PdNiMg₂ (space group #225) by LDA => average volume per atom 14.1 Å^3/atom